DFT results

Hf2Ti2C3N in R-3m by PET-OMat-S (machine-learned potential) (remark: without LO-TO splitting) => highest phonon wavenumber at q = 0 (without LO–TO splitting) 675 1/cm
ordered Si0.5Ge0.5 in P3m1 by PBEsol => lowest optical phonon frequency at Γ (imaginary shown as negative) 62.48 1/cm
ordered HgS0.2Te0.8 in R3m by PBEsol => formation energy from the elements -0.17 eV per atom
CoCu in P-6m2 by LAK => density of states N(E) averaged over approximately EF ± 0.2 eV 0.426 states/eV per atom, Fermi velocity averaged over the Fermi surface 5.766 10⁵ m/s, spin polarization near the Fermi level -37.57 %, max. atomic spin moment ms 1.988 μ_B
SrMn9Ge2 in I41/amd by PBE => formation energy from the elements 0.15 eV per atom
BiVSi2S2 in P4mm, at the lattice parameters of ScVSi2S2 by PBEsol => density of states N(E) averaged over approximately EF ± 0.2 eV 0.525 states/eV per atom
Pb2TiRuO6 in P4/mmm by RPBE => density of states N(E) averaged over approximately EF ± 0.2 eV 0.412 states/eV per atom
Ba8As4OH2 in I4/mmm by PBEsol => Debye characteristic temperature from elastic data 209.2 K